DFT results

1. ordered Sn₀.₂₅Si₀.₃₇₅Ge₀.₃₇₅ (Pm, No. 6): HSE06 isotropic shear modulus μ (Hill approximation) 49.18 GPa, VRH Young's modulus 119.5 GPa, highest Γ-point phonon frequency of the simulation cell 389.0 cm-1, formation energy referenced to the R3m phases of SnGe₃ and SnSi₃ 19.21 meV per atom, Voigt-Reuss-Hill Poisson ratio ν_VRH 0.215, estimated Vickers hardness (empirical correlation) 7.426 GPa
2. CsLiZnF6 (P312): PET-MAD-S 1.6 (machine-learned potential) isotropic shear modulus μ (Hill approximation) 10.06 GPa, VRH Young's modulus 26.27 GPa, C11 39.22 GPa, C12 18.31 GPa, C13 13.64 GPa, C33 33.91 GPa